First-principles data

Crystal; Symmetry; System; Theory; Remark; Result
baddeleyite-type HfO2; -; substitutional Na on the Hf site (NaHf), M_tot = 1 μ_B at q = 0, M_tot = 0 μ_B at q = -1, metastable state at q = -1; r²SCAN; this method missed its lab check; "transition level above valence band (0/-1) 0.73 eV; transition level below conduction band (0/-1) 3.85 eV"
low quartz (SiO2); -; substitutional Cd on the Si site (CdSi); r²SCAN with HSE06 band edges + a polaron self-interaction correction; "an unsure finite-size correction; the host's gap may be too narrow; the carriers probably lie mostly on the host's atoms"; "transition level above valence band (-1/-2) 4.29 eV; transition level below conduction band (-1/-2) 3.50 eV"
S-substitutional Ti in freestanding ML 2H-WS2; -; -; r²SCAN+rVV10 + spin-orbit coupling; such values missed their lab check; "transition level above valence band (+1/0) 0.05 eV; transition level below conduction band (+1/0) 1.66 eV; transition level relative to the vacuum level (+1/0) -5.67 eV; transition level above valence band (0/-1) 1.85 eV; transition level below conduction band (0/-1) -0.14 eV; transition level relative to the vacuum level (0/-1) -3.87 eV"
α-quartz GeO2; P3121; interstitial Ru; HSE; "a lower state may be missing; less sure for a partly filled d or f shell; a charge may not be stable; the carriers may be the host's own; the host's gap may be too narrow; this method missed its lab check"; "transition level above valence band (+4/+3) 0.22 eV; transition level below conduction band (+4/+3) 5.64 eV"
ferroelectric LiTaO3; R3c; Cl interstitial (Cl(i)); HSE; "a lower state may be missing; the host's gap is unsure; the guest may have taken a host atom's site; this method missed its lab check"; "transition level above valence band (+3/+1) 1.91 eV; transition level below conduction band (+3/+1) 3.58 eV; transition level above valence band (+1/-1) 2.72 eV; transition level below conduction band (+1/-1) 2.77 eV"
magnesium oxide MgO; -; substitutional Sn on the Mg site (SnMg), most favourable atomic arrangement for each defect charge; HSE; not checked against measurements; "transition level above valence band (+2/0) 4.49 eV; pressure coefficient of the transition level's height above the valence band (+2/0) 28 meV/GPa; pressure coefficient of the transition level's depth below the conduction band (+2/0) 36 meV/GPa"
zinc indium gallium oxide ZnInGaO4; R3m; substitutional Re on the In site (ReIn); DD-RSH-CAM; "spin-orbit coupling matters here, and is left out; less sure for a partly filled d or f shell; the host's gap may be too wide"; "transition level above valence band (+4/+3) 1.22 eV; transition level below conduction band (+4/+3) 3.24 eV; transition level above valence band (+3/+2) 1.78 eV; transition level below conduction band (+3/+2) 2.69 eV; transition level above valence band (+2/+1) 2.27 eV; transition level below conduction band (+2/+1) 2.20 eV"
beta-Si3N4; P63/m; interstitial H, net spin 1 μB at charge 0 and 0 μB at charge -1, in a metastable form at charge -1; DD-r²SCAN; one charge is never the lowest (negative U); "transition level above valence band (0/-1) 3.49 eV; transition level below conduction band (0/-1) 3.46 eV"
Ti adatom (on S face) on free-standing Janus 2H-WSSe monolayer; -; -; r²SCAN+rVV10 + spin-orbit coupling; such values missed their lab check; "transition level above valence band (+2/+1) -0.18 eV; transition level below conduction band (+2/+1) 1.76 eV; transition level relative to the vacuum level (+2/+1) -5.60 eV; transition level above valence band (+1/0) 0.43 eV; transition level below conduction band (+1/0) 1.15 eV; transition level relative to the vacuum level (+1/0) -4.99 eV"
tetragonal MgF2; -; substitutional C on the F site (CF); DD-RSH-CAM; the host's gap may be too wide; "transition level above valence band (+3/+2) 6.60 eV; transition level below conduction band (+3/+2) 7.61 eV; transition level above valence band (+2/0) 7.66 eV; transition level below conduction band (+2/0) 6.55 eV; transition level above valence band (0/-1) 10.65 eV; transition level below conduction band (0/-1) 3.55 eV"
Si adatom defect in free-standing monolayer MoTe2 (2H phase); -; -; dielectric-dependent range-separated hybrid r²SCAN; "the defect holds the carrier little better than the perfect sheet does; the same atoms are lower as another defect; a charge is only barely stable; such values missed their lab check"; "transition level above valence band (0/-1) 1.80 eV; transition level below conduction band (0/-1) 0.11 eV; transition level relative to the vacuum level (0/-1) -3.60 eV; transition level above valence band (-1/-2) 2.09 eV; transition level below conduction band (-1/-2) -0.19 eV; transition level relative to the vacuum level (-1/-2) -3.31 eV"
B-Ta2O5; C2/c; substitutional vanadium on the Ta site; G0W0@r²SCAN + r²SCAN relaxation energies; "less sure for a partly filled d or f shell; the host's gap is unsure; not converged with the cell's size; not checked against measurements"; transition level above valence band (0/-1) 2.64 eV